Computed values

Crystal, Case, Method, Remark, Result
formation of [Rh(NH2OH)(H2O)5]³⁺ from [Rh(H2O)6]³⁺ and NH2OH in water with loss of H2O, "ligand, in any protonation state: hydroxylamine", PBE0-D3(BJ)/SMD//B3LYP-D4 with no outer waters, the same calculation in ωB97M-V/SMD missed its lab check; the method's mean absolute error on like measurements is 10.0 log units, log10 of the association constant at 25 °C 13.3
aqueous complexation of [Al(H2O)6]³⁺ with the dianion C8H4O4²⁻ yielding [Al(C8H4O4)(H2O)4]⁺ plus 2 H2O, "ligand, in any protonation state: phthalate", ωB97M-V/SMD//B3LYP-D4 with 12 explicit outer waters, this method missed its lab check; the method's mean absolute error on like measurements is 2.5 log units, log10 of the association constant at 25 °C 6.1; standard reaction free energy ΔG° at 25 °C -34.9 kJ/mol
the aqueous equilibrium [Ga(C2H4NO2)2(H2O)2]⁺ + C2H4NO2⁻ ⇌ [Ga(C2H4NO2)3] + 2 H2O, "ligand, in any protonation state: glycinate", ωB97M-V/C-PCM//B3LYP-D4 with no outer waters, the same calculation in ωB97M-V/SMD missed its lab check, log10 of the association constant at 25 °C 22.2
the aqueous equilibrium [ZnBr(H2O)5]⁺ + Br⁻ ⇌ [ZnBr2(H2O)2] + 3 H2O, -, r²SCAN-D4/SMD//B3LYP-D4 with no outer waters, the same calculation in ωB97M-V/SMD missed its lab check; the method's mean absolute error on like measurements is 10.1 log units, log10 of the association constant at 25 °C 8.7